Computed values

Calculations on wurtzite-derived beryllium silicon nitride (biaxial ε∥ = -1.5%, (010) plane) with DFT-LDA yield a CBM effective mass of 0.46 m₀.

Calculations on Ag5Au3 (Amm2) with DFT (PBEsol) yield a formation enthalpy of -0.03 eV atom⁻¹.

Calculations on Fe3CoPdMn (P3m1) with HISS yield a net magnetic moment μ of 2.46 μB/atom.

With r2SCAN0, we obtain for RbCdCl2Br (P4/mmm) (-1% uniaxial deformation along [001]) a computed band gap Eg of 3.83 eV.

Calculations on K2TeO2F4 (I4/m) with r2SCAN meta-GGA yield a computed band gap Eg of 4.09 eV.

With HSE06 hybrid DFT, we obtain for ordered AlP0.5As0.5 (P-3m1) a density of electronic states g(E) within roughly 0.4 eV on either side of the Fermi level of 0.139 states/eV per atom.

Calculations on Sn3Br4I2 (P-3m1) (+2% (0001) biaxial strain, out-of-plane dimension fixed) with r2SCAN meta-GGA yield a CBM effective mass of 0.59 m₀.

With HSE06 hybrid DFT, we obtain for γ-nickel orthosilicate (-1.5% uniaxial deformation along [111]) a net magnetic moment μ of 0.57 μB/atom.

With r2SCAN+D3(BJ), we obtain for SiIBr2 (C2/m) a formation enthalpy of -0.92 eV atom⁻¹.

With r2SCAN meta-GGA, we obtain for Cd3SSe2 (P3m1) a computed minimum direct band gap of 1.106 eV.

With HSE06 hybrid DFT, we obtain for Sr2CaPBi (P4/mmm) a computed minimum direct band gap of 0.296 eV.

Calculations on In3Ga3NP4As (P1) (+1.5% (010) biaxial strain, out-of-plane dimension fixed) with r2SCAN0 yield a computed minimum direct band gap of 1.695 eV.

Calculations on TiNiAl (P63/mmc) with HSE06 hybrid DFT yield a formation enthalpy of -0.51 eV atom⁻¹.

With r2SCAN+rVV10, we obtain for NbNi2Al8 (Immm) (biaxial ε∥ = +1.5%, (100) plane) an E(ε) − E(0) of 3.939 meV atom⁻¹ and a half-trace of the in-plane stress tensor (compression negative) of 2.933 GPa.

Calculations on LaIrPb2 (Cmcm) with optB88-vdW (remark: doubtful: it includes the strain energy of another functional's geometry) yield a formation enthalpy of -0.21 eV atom⁻¹.

Calculations on ordered NbSe0.75S1.25 (Cm) (Cm ordered phase, 50% dissimilar pairs) with r2SCAN+D3(BJ) yield an average volume per atom of 20.4 Å3/atom.